Simulation summary

Sr2CdBi2 (Cmc21) was studied in r2SCAN+rVV10, where its shear modulus μ equals 18 GPa and its Young's modulus equals 46 GPa. BaAu2S2 (I4/mmm) was studied in HSEsol, where its magnetization M equals 0.00 μB/atom. Within HSE, CdV₂O₄ (#88) is found to have a magnetization M of 0.00 μB/atom. Within r²SCAN, Li₄BeTeI₄ (#156) is found to have a V/N of 26.1 Å³/atom. Within r²SCAN, ZrSiP2N6 (C2/c) is found to have a formation energy per atom of -1.02 eV atom⁻¹. Within r2SCAN+rVV10, Tl2Pt3Se4 (Fmmm) is found to have a magnetization M of 0.00 μB/atom. Within r²SCAN, Li₂HfWO₆ (#146) is found to have a V/N of 10.6 Å³/atom. Within an optimally tuned hybrid (PBE-based), TlBiS₂ (#166) is found to have a tuned SR EXX fraction of 17.9 % and a Wannier spread Ω of the orbital used for tuning of 3.62 Å². Within r²SCAN, Na₄CuO₄ (#87) is found to have a formation energy per atom of -1.20 eV atom⁻¹. Within GGA-PBE, perovskite InCrO₃ is found to have a formation energy per atom of -1.69 eV atom⁻¹. CoO(OH) (Cmc21) was studied in HSE06+D3, where its theoretical direct gap E_g^dir equals 3.39 eV and its D_calc equals 4.96 g/cm^3. In the lab, CoO(OH) (heterogenite, R-3m) shows a density of 4.931 g/cm³ (calculated from X-ray cell). Within HSE, Ta₄O₇Cl₅ (#47) is found to have a theoretical band gap E_g of 1.69 eV. Within r2SCAN+U, NiNbO4 (C2/m) (element: Li) is found to have an average binding energy E_b of Li in the voids of the host lattice of 3.97 eV atom⁻¹, an average open-circuit voltage (OCV) for Li insertion of 3.97 V, a relative volume change on filling with lithium of 4.8 %, a lithium atoms accommodated per host formula unit of 0.5 and an energy of the Li-filled structure relative to competing phases of 66 meV per atom. K₂BaI₄ (#122) was studied in r2SCAN+rVV10, where its theoretical band gap E_g equals 4.57 eV. Within HSEsol, ZnAl₂Sb₂Te (#44) is found to have a formation energy per atom of -0.35 eV atom⁻¹. AgAuTe (#14) was studied in r2SCAN+rVV10, where its shear modulus μ equals 15.2 GPa and its Young's modulus equals 40.5 GPa. Within r2SCAN+U, LiFeF₃ (#70) is found to have a formation energy per atom of -2.73 eV atom⁻¹. Within HSE, Tl₃SnF₅ (#63) is found to have a theoretical direct gap E_g^dir of 3.59 eV. Within GGA-PBE, K₂TiSe₃ (#36) is found to have a formation energy per atom of -1.25 eV atom⁻¹. Rb₃MgPd₂F₉ (#123) was studied in r²SCAN, where its magnetization M equals 0.00 μB/atom. Cr2Pt5Al (P4/mmm) was studied in GGA-PBE, where its D_calc equals 15.36 g/cm^3, its decomposition energy ΔE_d (compound minus competing phases) equals 77 meV per atom, its energy of cohesion equals 5.36 eV atom⁻¹ and its density of states at the Fermi energy equals 0.68 per eV per atom. Within r²SCAN, RePSe (P21/c) is found to have a compression modulus of 164 GPa. Within r²SCAN, half-Heusler LaPtBi is found to have a V/N of 27.9 Å³/atom. Cs₆V₂Br₅F₇ (#38) was studied in r2SCAN+U (remark: the magnetic order is undecided), where its magnetization M equals 0.20 μB/atom.